Calculated properties

compound & space group & system & theory & remark & result \\
\hline
gaseous SnEt2⁺ & - & doublet, cation of: diethyltin & ωB97X-D3(BJ) & - & Sn–C distance (center to ligand) 2.154 Å; θ(C–Sn–C) 114 ° \\
non-crystalline InGaZnO4 formed by cooling at 3 kelvin per picosecond & - & Zn atom (bonded to 4 O at 1.96 to 2.05 Å), defect-free, melt-quenched sample 4 & HSE06 on r2SCAN geometries & such values missed their lab check; a learned potential made the glass & C_Q(⁶⁷Zn) -23.1 MHz \\
Ti (titanium) & P63/mmc, hexagonal & cobalt interstitial defect & PBEsol on r2SCAN geometries & not checked against measurements & dissolution energy of Co, referenced to bulk Co 0.95 eV \\
fluorinated bixbyite Y2O3(111), with 3.1 F per nm² & - & reaction Y* + F* + SiCl4(g) → YCl* + SiFCl3(g) at a top Y atom (originally bonded to 3 O and 3 F), 1.94 nm² cell & r2SCAN+rVV10 & not checked against measurements & energy of reaction for ligand uptake -0.55 eV \\
RuCl2⁻ + CO⁺ ion-pair channel of gas-phase RuCl2(CO) under electron impact & - & - & PBE0-D3(BJ)//ωB97X-D3(BJ) & not checked against measurements & thermochemical threshold at 0 K 12.95 eV \\
wurtzite zinc oxide & P63mc, hexagonal & arsenic interstitial defect, optimal growth conditions for doping, As at 0 eV on a chemical-potential scale where the pure element is 0 & r2SCAN with HSE06 band edges & a lower state may be missing; an unsure finite-size correction; not checked against measurements & formation energy E_f of the defect with charge +3 for a Fermi level at the top of the valence band -0.98 eV; formation energy with the Fermi level at midgap 2.83 eV \\
silicon nitride wet-etch step in which water, aided by NH3, cleaves the Si-N bond of the model cluster Si(NH2)3-NHSiH3 in aqueous solution & - & explicit solvation by 3 further H2O, 1 mol dm⁻³ etchant, by an associative mechanism & PBE0-D3(BJ)/SMD//B3LYP-D4 & this method missed its lab check; ωB97M-V's Si-N barriers are far below those from measured etch rates & Gibbs energy of activation at 25 °C taken as the largest increase from the reactants or any preceding minimum 57.1 kJ mol⁻¹; common logarithm of the transition-state theory (TST) rate per bond per second in 1 molar etchant at 25 °C 2.8 \\
Q³ α-cristobalite SiO2(101) surface (4.9 SiOH nm⁻²) & - & band of the antisymmetric C-H stretch of CH3 bonded to N (the lower in wavenumber of 2 such; 5 modes per cell) at the reacting site before the step O-Hf(C5H5)(NMe2)2* → O-HfH(C5H5)(NMe2)* + MeN=CH2 (earlier: HfCp(NMe2)3 binds at O-H and loses NMe2 as HNMe2), cell area 1.6 nm² & r2SCAN+rVV10 & such values missed their lab check in r2SCAN+rVV10 & min. harmonic freq. in the band 2991 cm⁻¹; max. harmonic freq. in the band 3038 cm⁻¹; harmonic IR band position for out-of-plane polarization 2995 cm⁻¹; harmonic wavenumber for an electric field parallel to the surface 3009 cm⁻¹ \\
beta-silicon nitride & P63/m, hexagonal & nitrogen-on-silicon antisite, total magnetization (μB): 1 for q = 0, 0 for q = -1, metastable minimum for q = -1 & DD-r2SCAN & - & generalised configuration coordinate offset ΔQ between the 0 and -1 charge states 1.27 amu^½ Å; maximum atomic displacement between charge states 0 and -1 0.23 Å \\
aniline adsorbed on bare Si0.5Ge0.5(100), with buckled dimers (p(2×2)) & - & coverage 0.82 × 10¹⁴ cm⁻², molecular state & r2SCAN+rVV10 & this method missed its lab check; one random arrangement of the alloy & ΔE_ads (negative means binding) -1.60 eV \\
hydroxylated m-HfO2(-111) slab with 2.3 singly coordinated and 2.3 bridge-bonded OH groups per nm² of surface & - & O atom (bonded to C; accepting an H bond from O; one of 2 alike) of intact adsorbed Mo(CO)6, coverage 0.76 × 10¹⁴ cm⁻² & HSE06 ΔSCF on r2SCAN+rVV10 geometries & not checked against measurements; a bond of the surface opens & core-level O 1s binding-energy shift (relative to O bonded to C in gaseous hexacarbonylmolybdenum) -1.39 eV \\
aqueous [Ni(C2H4NO2)2(H2O)2] complex & - & octahedral, triplet, ligand bound by 2 amine N and 2 carboxyl O; ligand, in any protonation state: glycinate & B3LYP-D4/C-PCM with no outer waters & - & highest harmonic frequency 3830 cm⁻¹ \\
H occupying an interstitial site at the coincidence-site-lattice (CSL) interface of tetragonal MoSi2(110) and WC-structured TaN(0001) with Ta termination & - & one solute atom per 0.71 nm², with TaN strained 2.8% and 2.5% to fit a 4:9 surface-cell match at 0.1° rotation & DFT-PBEsol & not checked against measurements; an idealized interface, with no sites tried inside the TaN & E_seg,min (bulk interstitial reference in MoSi2, negative = bound) -1.05 eV \\
Mo & Im-3m & free-standing 1.78 nm thick (110) film, 8 atomic layers, with 7.1 N atoms/nm² adsorbed in an ordered layer on the top face & DFT-r2SCAN & this method missed its lab check on elements' work functions & average work function of the top and bottom surfaces 5.06 eV \\
RuAl & Pm-3m & Co on Ru's site at the top of the slip by [001] on (110) & DFT-r2SCAN & not checked against measurements; the reference site may not be converged; this method probably overstates the magnetism; the straight path's top, though a path that relaxes sideways is lower & E_seg at the site nearest the fault plane, negative for binding 0.202 eV; segregation energy at the lowest-energy site near the fault (negative = bound) -0.029 eV \\
gas-phase reaction Mo(C6H6)2 → Mo(C6H6) + C6H6 & - & - & ωB97M(2)//PBE0-D3(BJ) & not checked against measurements & bond-breaking enthalpy at 298 K 374.5 kJ mol⁻¹ \\
gaseous Sb(CF3)3 & - & name: tris(trifluoromethyl)antimony & ωB97M-V//ωB97X-D3(BJ) & - & Sb 5p weight in the excess-electron MO of the relaxed anion 59 %; C 2s weight in the excess-electron MO of the relaxed anion 12 %; C 2p weight in the excess-electron MO of the relaxed anion 12 %; F 2p weight in the excess-electron MO of the relaxed anion 8 %; proportion of the additional electron's orbital in the relaxed negative ion not described by the free atoms' occupied shells 6 %; rms radius of the anion orbital holding the extra electron after geometry relaxation 1.9 Å \\
the reaction Ta(NH3)I5* → Ta(NH2)I5* + H* on N-terminated ε-TaN(10-11) & - & - & RPBE//rev-vdW-DF2 & this method puts whole depositions too far uphill & ΔrE for separately adsorbed species -0.97 eV \\
gaseous Si(SiMe3)Cl2 & - & name: dichloro(trimethylsilyl)silicon & binary-encounter-Bethe (BEB) theory on Hartree-Fock orbitals with an ωB97M-V threshold & not checked against measurements & ⟨σ_ion v⟩ for Maxwellian electrons at kT_e = 2 eV 6.6e-16 m³/s; ⟨σ_ion v⟩ for Maxwellian electrons at kT_e = 3 eV 4.6e-15 m³/s; ⟨σ_ion v⟩ for Maxwellian electrons at kT_e = 5 eV 2.9e-14 m³/s; ⟨σ_ion v⟩ for Maxwellian electrons at kT_e = 10 eV 1.5e-13 m³/s \\
gaseous SbBr & - & name: antimony monobromide & PBE0-D3(BJ)//ωB97X-D3(BJ) & not checked against measurements & vertical ionisation energy (VIE) 8.31 eV; first adiabatic ionization energy 8.25 eV; vertical electron affinity 1.42 eV; electron affinity (adiabatic) 1.55 eV; vertical electron detachment energy of the anion 1.61 eV \\
(2×1) reconstruction of clean Si(001) & - & band of the bend of SiH bonded to three Si (2 modes per cell) at the reacting site after the step AsH3(g) → AsH2* + H* (at the two atoms of one dimer (bare Si and bare Si)), cell area 2.4 nm² & DFT-PBEsol & the product may have lower forms & harmonic band position averaged over modes with intensities as weights 587 cm⁻¹ \\
gas-phase dissociative ionization e⁻ + In(CH2tBu)Cl2 → InCl2⁺ + CH2tBu + 2 e⁻ & - & - & B2GP-PLYP-D3(BJ)//ωB97X-D3(BJ) & not checked against measurements & thermochemical threshold at 0 K 10.79 eV \\
HfCl2(OH)4²⁻ (aq) & - & octahedral, spin multiplicity 1 & ωB97M-V/SMD//B3LYP-D4 with no outer waters & - & E_HOMO -9.461 eV; energy of the lowest unoccupied molecular orbital (which may be diffuse) 0.772 eV; solvation free energy (continuum model) -800.7 kJ mol⁻¹; total dipole moment (COM origin) 2.18 D \\
4H-silicon carbide & - & defect pair of a hydrogen interstitial defect and a nitrogen atom occupying a carbon lattice site, 4H polytype, charge +1, spin 1/2, on the quasi-cubic site of C, about Cs symmetry, nucleus: C with 4 Si at 1.87 to 1.90 Å, 2.32 Å from the atom with the most spin, mean of 2 alike & DD-PBE0 on HSE06 geometries & this charge is never the stable one & ¹³C Fermi contact term a 16.2 MHz; anisotropic ¹³C HFC A_aniso (A∥ = A_iso + 2A_aniso) 4.69 MHz; net spin within the atom's Voronoi cell 0.042 electrons \\
CH3CH(CH3)O transfer from adsorbed AlH2(CH3CH(CH3)O) to the Al-terminated Al3Ti(110) surface (leaving adsorbed AlH2) & - & - & r2SCAN+rVV10//rev-vdW-DF2 & the same calculation in rev-vdW-DF2 missed its lab check & activation barrier relative to the adsorbed reactant 0.52 eV; ETS − E(gas-phase reactant) -2.14 eV \\
the hcp Ru(0001) / 12.3 F atoms per nm² / hcp Ru(0001) junction & - & listed from the bottom up, close-packed rows parallel & DFT-r2SCAN & this method missed its lab check; an idealized interface & minimum work of separation 1.54 J m⁻² \\
ZB ZnO containing 25% cadmium (cation basis) & - & zero stress, one Zn36Cd12O48 special quasirandom structure (SQS) & r2SCAN+rVV10 & - & volume/cation 25.28 Å³ \\
bare TiN(100) & - & reaction [C6H6N]* + MoCl5 → Cl* + [C6H6N]MoCl4 at a full inhibitor layer of aniline (bound by aniline → C6H6N* + ½ H2; 4.5 per nm²), 1.78 nm² cell & rev-vdW-DF2//r2SCAN+rVV10 & not checked against measurements; in the adsorbed product the ligand only bridges to the surface; other bonds change too & ΔE, separated reactants → adsorbed products -0.73 eV \\
gaseous MoCl2(NCMe) & - & name: (acetonitrile)dichloromolybdenum & binary-encounter-Bethe (BEB) theory on Hartree-Fock orbitals with an ωB97M-V threshold & not checked against measurements; Hartree-Fock's electronic state may differ from DFT's & total electron ionization cross section at 10 eV 0.121 Å²; total electron ionization cross section at 12 eV 0.416 Å²; total electron ionization cross section at 15 eV 1.89 Å²; total electron ionization cross section at 20 eV 5.53 Å²; total electron ionization cross section at 30 eV 10.7 Å²; total electron ionization cross section at 50 eV 15.0 Å² \\
2H-WSe2 & P63/mmc & K on W's site & r2SCAN+rVV10 with HSE06 band edges & - & ZPL position for hole capture by a center of charge -2 0.89 eV; relaxation energy for hole capture in charge state -2 0.04 eV; luminescence band width at 300 K for capture of a hole by the defect with charge -2 0.11 eV \\
NbS & P-6m2 & r2SCAN structure & LAK + Boltzmann transport with a constant relaxation time & the same calculation in r2SCAN missed its lab check on Hall coefficients for a constant mean free path & initial slope dρ_H/dB of the ordinary Hall resistivity for B ∥ a at 295 K (negative if electron-like) -0.784 ×10⁻¹⁰ m³/C; ordinary weak-field Hall coefficient at 295 K with the field along the c axis (negative for electron-like carriers) -2.02 ×10⁻¹⁰ m³/C; direction-averaged initial slope dρ_H/dB of the ordinary Hall resistivity at 295 K (negative if electron-like) -1.19 ×10⁻¹⁰ m³/C \\
amorphous In-Zn-O with In:Zn = 1:5 & - & H atom (neighbours Zn at 1.58 Å (which has 3 O), Zn at 1.78 Å (4 O); nearest O at 2.45 and 2.73 Å; H at 2.12 Å) at an O vacancy holding two H (charge 0; as two H on metals; the missing O was bonded to 1 In and 3 Zn; nearest metals Zn at 2.0 Å, Zn at 2.1 Å, In at 2.4 Å, Zn at 2.6 Å and Zn at 2.6 Å) & DFT-r2SCAN & such values missed their lab check, which had only other elements; a learned potential made the glass & ²H NMR quadrupolar coupling parameter C_Q 0.056 MHz; quadrupolar asymmetry 0.69 \\